DFT results

At the CCSD(T)//PBE0-D3(BJ) level, the gas-phase reaction ZnPh2 → ZnPh + Ph (remark: not checked against measurements) shows a bond dissociation enthalpy at 298 K of 364.5 kJ/mol.